## AuGaSe2 (space group P42/m)
r2SCAN+rVV10 shifted to the HSE06 gap results
static index of refraction (electronic only): 2.42
optical permittivity ε_opt: 5.86
real refractive index (589 nm): 2.57
static electronic birefringence: 0.046
589 nm birefringence: 0.067
νd: 13

## triclinic C8H14O2N2 (space group P-1)
r2SCAN+rVV10 shifted to the HSE06 gap results
static index of refraction (electronic only): 1.61
optical permittivity ε_opt: 2.61
real refractive index (589 nm): 1.63
static electronic birefringence: 0.192
589 nm birefringence: 0.206
νd: 57

## orthorhombic Cs2Pa2S5 (space group Cmce)
r2SCAN+rVV10 shifted to the HSE06 gap results
static index of refraction (electronic only): 3.32
optical permittivity ε_opt: 11.0
real refractive index (589 nm): 2.31
static electronic birefringence: 1.314
589 nm birefringence: 0.184
optical absorption edge at 1 μm⁻¹ (direct transitions only): 0.73 eV

## monoclinic CsPt(HF2)F4 (space group C2)
r2SCAN shifted to the HSE06 gap results
static index of refraction (electronic only): 1.55
optical permittivity ε_opt: 2.41
real refractive index (589 nm): 1.57
static electronic birefringence: 0.055
589 nm birefringence: 0.058
νd: 50

## monoclinic C16H14CdN6 (space group P21/c)
r2SCAN+rVV10 shifted to the HSE06 gap results
static index of refraction (electronic only): 1.81
optical permittivity ε_opt: 3.29
real refractive index (589 nm): 1.87
static electronic birefringence: 0.125
589 nm birefringence: 0.151
νd: 17

## Ca3Ta2O8 (space group C2/c)
r2SCAN shifted to the HSE06 gap results
static index of refraction (electronic only): 1.89
optical permittivity ε_opt: 3.57
real refractive index (589 nm): 1.92
static electronic birefringence: 0.051
589 nm birefringence: 0.056
νd: 41

## monoclinic LiBaCrF6 (space group P21/c)
r2SCAN+U shifted to the HSE06 gap results
static index of refraction (electronic only): 1.51
optical permittivity ε_opt: 2.29
real refractive index (589 nm): 1.52
static electronic birefringence: 0.015
589 nm birefringence: 0.015
νd: 81

## rhombohedral LaRh(BO3)2 (space group R-3)
r2SCAN shifted to the HSE06 gap results
static index of refraction (electronic only): 1.97
optical permittivity ε_opt: 3.90
real refractive index (589 nm): 2.02
static electronic birefringence: 0.117
589 nm birefringence: 0.135
νd: 29

## tetragonal Na2SrAsH (space group P4/mmm)
r2SCAN shifted to the HSE06 gap results
static index of refraction (electronic only): 2.55
optical permittivity ε_opt: 6.51
real refractive index (589 nm): 3.25
static electronic birefringence: 0.087
589 nm birefringence: 0.475
optical absorption edge at 1 μm⁻¹ (direct transitions only): 2.11 eV

## rhombohedral CsBe2AcF8 (space group R-3)
r2SCAN shifted to the HSE06 gap results
static index of refraction (electronic only): 1.43
optical permittivity ε_opt: 2.04
real refractive index (589 nm): 1.43
static electronic birefringence: 0.001
589 nm birefringence: 0.001
νd: 110

## hexagonal Na5CuAs2 (space group P63/mmc)
r2SCAN shifted to the HSE06 gap results
static index of refraction (electronic only): 2.63
optical permittivity ε_opt: 6.89
real refractive index (589 nm): 3.37
static electronic birefringence: 0.509
589 nm birefringence: 1.446
optical absorption edge at 1 μm⁻¹ (direct transitions only): 1.59 eV

## rhombohedral BiAlO3 (space group R-3)
r2SCAN+rVV10 shifted to the HSE06 gap results
static index of refraction (electronic only): 2.02
optical permittivity ε_opt: 4.09
real refractive index (589 nm): 2.08
static electronic birefringence: 0.068
589 nm birefringence: 0.073
νd: 24

## monoclinic CaAl2SiO6 (space group C2)
r2SCAN shifted to the HSE06 gap results
static index of refraction (electronic only): 1.69
optical permittivity ε_opt: 2.85
real refractive index (589 nm): 1.70
static electronic birefringence: 0.026
589 nm birefringence: 0.027
νd: 73
experimental value: CaAl2SiO6 (clinopyroxene, C2/c): refractive index = 1.71 (at 589 nm, least principal value)

## monoclinic Ga2AlCrS6 (space group C2/c)
r2SCAN shifted to the HSE06 gap results
static index of refraction (electronic only): 2.60
optical permittivity ε_opt: 6.75
real refractive index (589 nm): 2.80
static electronic birefringence: 0.064
589 nm birefringence: 0.069
optical absorption edge at 1 μm⁻¹ (direct transitions only): 2.55 eV

## orthorhombic FrScO2 (space group Pna21)
r2SCAN shifted to the HSE06 gap results
static index of refraction (electronic only): 1.83
optical permittivity ε_opt: 3.36
real refractive index (589 nm): 1.87
static electronic birefringence: 0.012
589 nm birefringence: 0.013
νd: 36

## SiCl4 (space group P21/c)
r2SCAN+rVV10 shifted to the HSE06 gap results
static index of refraction (electronic only): 1.66
optical permittivity ε_opt: 2.76
real refractive index (589 nm): 1.68
static electronic birefringence: 0.002
589 nm birefringence: 0.002
νd: 52

## trigonal NaMgInCl6 (space group P-31c)
r2SCAN+rVV10 shifted to the HSE06 gap results
static index of refraction (electronic only): 1.74
optical permittivity ε_opt: 3.01
real refractive index (589 nm): 1.76
static electronic birefringence: 0.019
589 nm birefringence: 0.021
νd: 41

## MgCdSe2 (space group Pc)
r2SCAN+rVV10 shifted to the HSE06 gap results
static index of refraction (electronic only): 2.37
optical permittivity ε_opt: 5.60
real refractive index (589 nm): 2.57
static electronic birefringence: 0.060
589 nm birefringence: 0.096
optical absorption edge at 1 μm⁻¹ (direct transitions only): 2.29 eV

## rhombohedral PbAt2 (space group R-3m)
r2SCAN shifted to the HSE06 gap+SOC results
static index of refraction (electronic only): 3.14
optical permittivity ε_opt: 9.88
real refractive index (589 nm): 3.50
static electronic birefringence: 0.284
589 nm birefringence: 0.208
optical absorption edge at 1 μm⁻¹ (direct transitions only): 0.95 eV

## Cs3Pb2CdBr9 (space group P-3m1)
r2SCAN shifted to the HSE06 gap+SOC results
static index of refraction (electronic only): 2.05
optical permittivity ε_opt: 4.22
real refractive index (589 nm): 2.24
static electronic birefringence: 0.001
589 nm birefringence: 0.008
optical absorption edge at 1 μm⁻¹ (direct transitions only): 2.70 eV

## triclinic C16H14FeN6S4 (space group P-1)
r2SCAN+rVV10 shifted to the HSE06 gap results
static index of refraction (electronic only): 1.83
optical permittivity ε_opt: 3.35
real refractive index (589 nm): 1.88
static electronic birefringence: 0.247
589 nm birefringence: 0.284
optical absorption edge at 1 μm⁻¹ (direct transitions only): 3.42 eV

## trigonal MgGeSe2 (space group P-3m1)
r2SCAN shifted to the HSE06 gap results
static index of refraction (electronic only): 3.43
optical permittivity ε_opt: 11.7
real refractive index (589 nm): 4.17
static electronic birefringence: 0.135
589 nm birefringence: 0.059
optical absorption edge at 1 μm⁻¹ (direct transitions only): 1.74 eV

## SrLaMnTiO6 (space group Pc)
r2SCAN+U shifted to the HSE06 gap results
static index of refraction (electronic only): 2.23
optical permittivity ε_opt: 4.95
real refractive index (589 nm): 2.35
static electronic birefringence: 0.049
589 nm birefringence: 0.095
optical absorption edge at 1 μm⁻¹ (direct transitions only): 2.61 eV

## orthorhombic AgPtSbS3 (space group P212121)
r2SCAN shifted to the HSE06 gap results
static index of refraction (electronic only): 3.18
optical permittivity ε_opt: 10.1
real refractive index (589 nm): 4.08
static electronic birefringence: 0.360
589 nm birefringence: 0.829
optical absorption edge at 1 μm⁻¹ (direct transitions only): 1.81 eV